{"formula": "V2N", "sg": "#162", "case": "carbon interstitial, ground-state site, C source: CH4, by-product: H2", "xc": "PBEsol on rescaled r2SCAN geometries", "remark": "not checked against measurements; the lowest interstitial has a host atom off its site, which may take a high barrier to reach; in the undisturbed crystal it would dissolve less, bind to vacancies more strongly and perhaps move faster", "solution energy without ZPE correction [eV]": 1.20, "solution energy including r2SCAN zero-point energy [eV]": 0.67}
{"formula": "TiN(100) (clean surface)", "case": "C atom (in C4H10N; bonded to 3 H and C; one of 2 alike) of the adsorbed product of the step SiH2(NEt2)2 → SiH2(NEt2)* + NEt2*, at a coverage of 0.86/nm²", "xc": "r2SCAN ΔSCF on r2SCAN+rVV10 geometries", "remark": "not checked against measurements; the program warned about the relaxation's electronic state; the product may have lower forms", "initial-state part of the C 1s shift (relative to C bonded to 3 H and C in gaseous SiH2(NEt2)2, after adding the adsorbate-free surface's work function) [eV]": 0.06}
{"formula": "the reaction Ni(Me-amd)2* + O* → Ni(Me-amd)* + CH3NC(CH3)(O)NCH3* on Ni(111)", "case": "Me-amd: N,N'-dimethylacetamidinate", "xc": "harmonic transition-state theory on RPBE//rev-vdW-DF2", "remark": "only an estimate, as no saddle converged", "common logarithm of the rate constant of the forward reaction in s⁻¹ per site, at 200 °C and unit coverages": -13.5, "common logarithm of the rate constant of the forward reaction in s⁻¹ per site, at 300 °C and unit coverages": -8.8, "common logarithm of the rate constant of the forward reaction in s⁻¹ per site, at 400 °C and unit coverages": -5.5, "300 °C reverse rate constant per site at unit coverages, log10(k/s⁻¹)": -3.7}
{"formula": "reaction Ru(dmpd)2* → Ru(dmpd)* + dmpd* on Ru(10-15) precovered with 1.2 dmpd per nm²", "case": "1.69 nm² cell, dmpd: 2,4-dimethylpentadienyl", "xc": "rev-vdW-DF2", "remark": "this method missed its lab check on clean surfaces' barriers; an adsorbed state may be short-lived; a lower path may have been missed; the saddle is mainly another motion than the bond's breaking; DFT didn't follow the whole path", "Ea from the adsorbed reactant [eV]": 0.32}
{"formula": "clean W(110)", "case": "Cl atom (bonded to 3 W of the surface; one of 3 alike) of reacted PCl3 (split into P (on W) and 3 × Cl (on W)), at a coverage of 0.88/nm²", "xc": "r2SCAN ΔSCF on r2SCAN+rVV10 geometries", "remark": "not checked against measurements; other products may be lower", "Cl 2p3/2 binding energy shift relative to Cl bonded to P in gas-phase PCl3 (work function of the adsorbate-free surface added) [eV]": -1.92, "Cl 2p3/2 BE shift, initial-state part (adsorbate-free surface WF added, reference: Cl bonded to P in gas-phase PCl3) [eV]": 1.02, "electronic relaxation part of the work-function-corrected chlorine 2p3/2 XPS shift vs. Cl attached to P in PCl3 vapour (Φ of the adsorbate-free surface added) [eV]": -2.94}
{"formula": "BH3 adsorbed on Ir(211) precovered with 3.7 B per nm²", "case": "1.09 nm² cell", "xc": "rev-vdW-DF2", "remark": "a bond is so stretched that an adsorbate may be little more than its pieces; an adsorbed state may be short-lived", "total net Bader charge summed over the adsorbate atoms [e]": 0.10, "ΔΦ (after minus before adsorption) [eV]": -0.17, "ω_max of the adsorbate (harmonic) [cm^-1]": 2539}
{"formula": "amorphous phase of GeS2", "case": "one CO2 molecule, single-cell bottleneck, center-to-nearest-atom distance 2.67 Å in the pristine glass, closest approach 2.88 Å between C and S", "xc": "r2SCAN on r2SCAN+rVV10 geometries", "remark": "not checked against measurements; a learned potential made the glass", "bottleneck energy of the easiest permeation path through the glass, relative to the permeant in vacuum [eV]": 0.60, "energy barrier for diffusion along the easiest path through the glass (highest point minus lowest-energy site) [eV]": 0.58}
{"formula": "clean Cu(111)", "case": "N atom (bonded to 2 C and P; one of 3 alike) of intact adsorbed P(NMe2)3, at a coverage of 1.14/nm²", "xc": "PBEsol ΔSCF on r2SCAN+rVV10 geometries", "remark": "not checked against measurements; the hole is probably overscreened in this small cell", "core-level N 1s binding-energy shift (relative to N bonded to 2 C and P in gaseous P(NMe2)3, after adding the adsorbate-free surface's work function) [eV]": 0.29}